[rev-vdW-DF2] monoclinic HfO2: energy of a Pbca structure above this one = 0.010 eV/atom